Computed values

PET-OMat-S (machine-learned potential) predicts that orthorhombic Sr2GeS4 in Fddd, no. 70 has a ΔH_f of -1.40 eV per atom.
CHGNet 0.3.0 (machine-learned potential) gives the (11-20) surface of Y2NiZnO6 in R-3 (8.1 Å film) a surface energy of 0.64 J/m².
hybrid DFT (HSE06) gives the (100) surface plane of tetragonal intermetallic Ti6RhCu in I4/mmm, no. 139 (8.5 Å film) (remark: doubtful: it includes the strain energy of another functional's geometry) a surface energy of 1.98 J/m².
DFT (r2SCAN) gives Ba3SrSnS5 in Cm a ΔH_f of -2.01 eV per atom.
DFT-PBEsol gives monoclinic MgZn3W4O16 (magnesium zinc tungsten oxide) in C2, no. 5 (remark: doubtful) a directional harmonic mean hole mass ⟨1/m_h*⟩⁻¹ of 2.152 m0.
hybrid DFT (HSE06) gives strontium-site scandium (site 2 of 2) in rhombohedral NaSr2TlCl6 (sodium strontium thallium chloride) in R3, no. 146 (1 in 8) a calculated largest energy gap near the Fermi level of 3.940 eV, a calculated energy separation between the highest filled and lowest empty states of 1.680 eV, a net spin magnetic moment per cell of 1 μB and a largest local magnetic moment (spin contribution) of 0.791 μB.
DFT (r2SCAN) predicts that tetragonal VZr4CN4 in I4mm, no. 107 has a ΔH_f of -1.61 eV per atom.
DFT-PBEsol predicts that hexagonal MgSc2N (magnesium scandium nitride) in P6_3/mmc, no. 194 has an atomic volume of 17.4 Å³ per atom.
SOGGA predicts that a neutral lanthanum antisite on the zinc site (site 2 of 3) in tetragonal intermetallic MgLa2Pt3Zn4 in P-4m2, no. 115 (30-atom cell) has an electronic DOS in a window of about ±0.4 eV centered on the Fermi energy of 0.556 states/eV per atom.
hybrid DFT (HSE06) predicts that the (010) surface plane of orthorhombic SnPtO4 (tin platinum oxide) in Cmmm, no. 65 (13.2 Å film) has a calculated bandgap of 0.54 eV.
SCAN+rVV10 gives a neutral antimony antisite on the arsenic site (site 3 of 4) in trigonal Al5GaAs4Sb2 in P3m1, no. 156 (48-atom cell, from the pure elements) (remark: doubtful: it includes the strain energy of another functional's geometry) a ΔE_f of 0.85 eV.
PET-OMat-S (machine-learned potential) predicts that Nb8Ru in I4/mmm has a lowest q = 0 optical phonon frequency ν_opt (minus sign if imaginary) of 107.5 cm-1.